Computed values

Within GGA-PBE, a nanosheet of Sn4SO3 (remark: doubtful) is found to have an ionization potential of 5.16 eV.
Within GGA-PBEsol, Ni on the Li site (site 3 of 3) in TaLi7O6 (R3, #146) (14.3% Ni-doped) is found to have a theoretical gap between filled and empty levels of 0.000 eV.
Within GGA-PBE, the (10-10) face of GaSc2N3 (P-3m1, #164) (8.1 Å thick film) is found to have an ionization potential of 4.21 eV.
Within rSCAN, a sheet of Al3BN4 (remark: doubtful: it includes the strain energy of another functional's geometry) is found to have an energy of mixing from BN and AlN as such sheets of 205.8 meV/atom.
Y2La (P-6m2, #187) was studied in PET-OMat-S (machine-learned potential), where its volume equals 34.4 Å³ per atom.
Co3Mn (Pm-3m, #221) was studied in MEAM (force field), where its elastic Debye temperature equals 435.4 K.
The (1 0 0) face of CSi2 (Imm2, #44) (6.4 Å thick film) was studied in GGA-PBE, where its mean distance to the nearest neighbour equals 1.922 Å, its distance between the film's outermost nuclei equals 5.904 Å and its shortest distance between two atoms equals 1.810 Å.
Within GGA-PBE, the (11-20) face of lithium borocarbide (LiBC) (P6_3/mmc, #194) (6.9 Å thick film) is found to have a surface energy of 2.76 J/m².
The (0001) face of rhombohedral elemental antimony (R-3m, #166) (7.4 Å thick film) was studied in GGA-PBEsol (remark: doubtful: the k-mesh, or the interpolation on it, may be too coarse), where its density of states within about 0.2 eV of the Fermi level equals 0.104 states/eV per atom.
The (1 1 0) face of zinc-blende aluminium nitride (6.2 Å thick film) was studied in GGA-PBE, where its ionization potential equals 5.68 eV. In the lab, AlN (P63mc) shows an ionisation energy of 9.5 eV (air-exposed epitaxial film, unchanged after sputter and anneal, synchrotron ARUPS).
The (11-20) face of wurtzite aluminium arsenide (P6_3mc, #186) (12.0 Å thick film) was studied in PBE0@PBE, where its electron affinity equals 3.30 eV. Experiment gives AlAs (zincblende, F-43m) an electron affinity of 3.5 eV (298 K).
Within GGA-PBEsol, ordered In0.75Al0.25N (Cm, #8) is found to have a lattice constant a of 12.58 Å, a lattice constant b of 3.417 Å and a lattice constant c of 5.938 Å.
The (1 0 0) face of GaIn2Sb2As (Imm2, #44) (8.8 Å thick film) was studied in GGA-PBEsol, where its mean distance to the nearest neighbour equals 2.582 Å, its distance between the film's outermost nuclei equals 7.356 Å and its shortest distance between two atoms equals 2.448 Å.
A sheet of 3R-MoSe2 (R3m) (1 layer) was studied in GLLB-SC, where its mean electron mass equals 0.54 electron masses.
NbW3C3 (Cm, #8) was studied in r²SCAN, where its theoretical band gap equals 0.00 eV.
The (1 1 0) face of TaTiVC3 (I4mm, #107) (8.6 Å thick film) was studied in GGA-PBEsol, where its work function equals 3.91 eV.
Ru2IrCo (I4/mmm) was studied in DFT-LDA (remark: doubtful: it includes the strain energy of another functional's geometry), where its energy of formation equals 0.09 eV per atom.
Within rev-vdW-DF2, GeBiSbSe4 (R3m, #160) is found to have a volume of 26.6 Å³ per atom.
KRbCrF6 (F-43m) was studied in GGA-PBEsol, where its theoretical band gap equals 0.00 eV.
A neutral Si vacancy in SnSiO4 (C2221) (24-atom cell) was studied in GGA-PBE, where its net spin moment of the cell equals 3.999 μB.
InAlZnO4 (R3m) was studied in PBE+D3, where its theoretical smallest direct gap equals 1.738 eV.
A neutral Ga vacancy in ordered In0.5Ga0.5Te (R-3m, #166) (28-atom simulation cell) was studied in r²SCAN, where its density of states within about 0.4 eV of the Fermi level equals 0.355 states/eV per atom.
Within DFT-LDA, Zn2BeS3 (P3m1, #156) is found to have a mean electron mass of 0.21 electron masses.
The (0 0 1) face of lead sulphite (PbSO3) (Pnma, #62) (10.2 Å thick film) was studied in GGA-PBEsol, where its electron affinity equals 2.60 eV.